At the rev-vdW-DF2 level, the band of the bend of OH bonded to Si (mixed with the Si-O stretch of OH bonded to Si; motion of the slab's own bonds; 4 modes per cell) at the reacting site before the step O-H* + RuCpEt(CO)2 → O-Ru(C5H5)(CO)2* + C2H6 on α-cristobalite SiO2(101) with 4.9 single silanols per nm² (1.6 nm² cell) (remark: not checked against measurements) shows an IIR per cell (E ⊥ surface) of 44 km/mol.
According to r2SCAN+rVV10, the band of the rock of CH3 bonded to Si (mixed with the antisymmetric Si-C stretch of CH3 bonded to Si; the 3rd highest in wavenumber of 3 such; one mode per cell) at the reacting site before the step O-H* + O-SiMe2(NMe2)* → (O)2SiMe2* + HNMe2 (earlier: SiMe2(NMe2)2 binds at O-H and loses NMe2 as HNMe2) on amorphous InGaZnO4 surface carrying 6.9 × 10¹⁴ OH/cm² (simulation cell of 1.2 nm²) (remark: not checked against measurements; one small patch, and a learned potential made the glass) has an IIR per cell (E ⊥ surface) of 0.6 km/mol.
According to DFT (PBEsol), the band of the Si-H stretch of SiH2 bonded to C and Ge (2 modes per cell) at the reacting site after the step SiH3CH3(g) → SiH2CH3* + H* (at two bonded surface atoms (bare Ge and bare Ge)) on Si(110) covered with hydrogen except at the reacting site (simulation cell of 1.3 nm²) (remark: not checked against measurements; the product may have lower forms; rough, from few k-points) has an in-plane IR intensity per cell (x + y) of 320 km/mol.
According to rev-vdW-DF2, the band of the antisymmetric Ru-C stretch of CH2 bonded to three Ru (the lower in wavenumber of 2 such; one mode per cell) at the reacting site after the step Me* → CH2* + H* (earlier: Me is adsorbed alone) on bare Ru(0001) (1.0 nm² cell) (remark: not checked against measurements; the product may have lower forms) has an IIR per cell (E ⊥ surface) of 0.2 km/mol.
According to rev-vdW-DF2, the band of the Si-N stretch of NH2 bonded to Hf and Si (the lower in wavenumber of 2 such; one mode per cell) at the reacting site after the step N-H* + HfBr4 → N-HfBr3* + HBr on β-Si3N4(0001) with NH2 and NH coverages of 6.0 and 6.0 nm⁻² (simulation cell of 1.5 nm²) (remark: not checked against measurements; the product may have lower forms; less sure, as it couples to atoms that were held) has an IIR per cell (E ⊥ surface) of 4.7 km/mol.
At the rev-vdW-DF2 level, the band of the O-H stretch of hydrogen-bonded OH bonded to two Al (the lower in wavenumber of 2 such; one mode per cell) at the reacting site after the step O-H* + SiPh(OMe)3 → O-SiPh(OMe)2* + MeOH on hydroxylated α-Al2O3(0001), with 15.3 bridging OH per nm² (1.4 nm² cell) (remark: not checked against measurements; the product may have lower forms) shows an IIR per cell (E ⊥ surface) of 200 km/mol.
At the DFT (PBEsol) level, the band of the antisymmetric C-H stretch of CH3 bonded to N (the 2nd highest in wavenumber of 3 such; 12 modes per cell) at the reacting site after the step Hf(NMe2)4 → Hf(NMe2)3* + NMe2* on clean GaN(10-10) slab (simulation cell of 1.0 nm²) (remark: not checked against measurements; the product may have lower forms; rough, from few k-points) shows an in-plane IR intensity per cell (x + y) of 320 km/mol.
According to rev-vdW-DF2, the band of the antisymmetric N-H stretch of weakly hydrogen-bonded NH2 bonded to two Mo (one mode per cell) at the reacting site after the step NH3 → NH2* + H* (NH3 dissociates at a bond to H) on Mo(110) with 0.5 ML O in threefold hollows, (2×1) (simulation cell of 1.1 nm²) (remark: not checked against measurements; the product may have lower forms) has an IIR per cell (E ⊥ surface) of 0.8 km/mol.
At the rev-vdW-DF2 level, the band of the Ti-Cl stretch of Cl bonded to Ti (mixed with the antisymmetric Hf-O stretch of O bonded to three Hf and Ti; antisymmetric Hf-O stretch of OH bonded to two Hf; one mode per cell) at the reacting site after the step O-H* + TiCl4 → O-TiCl3* + HCl on hydroxylated monoclinic HfO2(-111), with 2.3 terminal OH and 2.3 bridging OH per nm² (1.3 nm² cell) (remark: not checked against measurements; the product may have lower forms; less sure, as it couples to atoms that were held) shows an IIR per cell (E ⊥ surface) of 35 km/mol.